Q: What does HSE06 give for hexagonal ordered PbS$_{0.125}$Se$_{0.875}$ (space group P$\bar{6}$m2, No. 187)?
A: The crystallographic density D$_{x}$ is 6.549 g/cm3, the average nearest-neighbour interatomic distance is 2.981 Å, the unit-cell edge length a is 5.163 Å, the lattice parameter c is 24.63 Å and the Pb-site bond length averaged over the 4 nearest neighbours is 3.000 Å.